First-principles data

Cu5In in P-62m, Sn substituting for In, 1 in 6 by PET-OMAD-S (machine-learned potential) => substitution energy -0.11 eV